Simulation summary

At the DFT (r2SCAN) level, SrCdBiH in P4/nmm (remark: doubtful) shows a refractive index at 589 nm of 4.664.